Calculated properties

PtCuAl4 (#12), V_Al× (next to 1 Cu and 3 Pt), 36-atom cell, from the pure elements
functional: SevenNet-l3i5 (machine-learned potential)
formation energy: 2.11 eV